Computed values

AsBiCa₂K₂ (#99)
functional: GGA-PBE
heat of formation: -0.8 eV/atom

HfO₈Zr₃ (#115), under biaxial strain of +1.5% in the (001) plane, other dimensions fixed
functional: GGA-PBE
E(ε) − E(0): 8.403 meV per atom
mean biaxial stress (tension positive): 7.847 GPa